Formula; Case; Theory; Remark; log₁₀ k_ub (s⁻¹), upper bound at T = 300 °C and p(N₂) = 100 Pa
gas-phase reaction MoOCl → MoCl + O; -; a collision-limit estimate on CCSD(T)//PBE0-D3(BJ) with Lindemann falloff; not checked against measurements; -45.4
the gas-phase reaction CH3C(NH)NH2 → CH2C(NH)NH2 + H; -; a collision-limit estimate on ωB97M(2)//PBE0-D3(BJ) with Lindemann falloff; not checked against measurements; -20.1
the gas-phase reaction CH3I → CH3 + I; -; a collision-limit estimate on ωB97M-V//PBE0-D3(BJ) with Lindemann falloff; not checked against measurements; -8.7
gas-phase reaction HCHO → HCO + H; -; a collision-limit estimate on CCSD(T)//PBE0-D3(BJ) with Lindemann falloff; not checked against measurements; -22.3
gas-phase reaction Al(Me-amd)(CH3)2 → AlH(CH3)2 + CH3NC(CH3)NCH2; Me-amd: N,N'-dimethylacetamidinate; transition-state theory on ωB97M-V with Lindemann falloff; "this method missed its lab check on main-group rates; the saddle lies below the separated products; a bond opens before this saddle, over an unknown barrier"; -9.1
the gas-phase reaction C2H6 → C2H5 + H; -; a collision-limit estimate on ωB97M-V//PBE0-D3(BJ) with Lindemann falloff; not checked against measurements; -20.9
gas-phase reaction Pt(acac)2 → Pt(acac)(CH3) + CH3C(O)CHCO; acac: acetylacetonate; transition-state theory on ωB97M(2)//PBE0-D3(BJ) with Lindemann falloff; "the same calculation in ωB97M-V missed its lab check on main-group rates; the saddle lies below the separated products; a bond opens before this saddle, over an unknown barrier"; -6.3
gas-phase reaction CH3CH(CH3)CH(CH3)CH3 → 2 CH3CHCH3; -; a collision-limit estimate on ωB97M-V//PBE0-D3(BJ) with Lindemann falloff; not checked against measurements; -10.7